At the one-shot HSE06 on r2SCAN+rVV10 orbitals and geometries level, an unsupported (111) nanosheet comprising 5 cationic layers of c-HfO<sub>2</sub> (Fm-3m) (with 2 H2O taken up on each face per 44 Å² cell) (remark: not checked against measurements; the film left that phase as it relaxed, and what it became depends on the search; sensitive to the arrangement of H; the k-mesh can miss a band edge) shows an ionization energy of the surface with the higher vacuum level of 7.71 eV, an ionization energy of the surface with the lower vacuum level of 6.78 eV, a higher-vacuum-level-side electron affinity of 2.36 eV, an electron affinity relative to the lower of the film's two vacuum levels of 1.43 eV and a theoretical band gap (counting any surface states) of 5.35 eV.